evGW0@PBEsol run on Zn2MgS3 [P-4m2, #115] finished: theoretical minimum direct band gap = 3.862 eV
GGA-PBEsol run on LaO2 [P-1] finished: min. optical phonon freq. at Γ (imag. as negative) = 55.73 cm⁻¹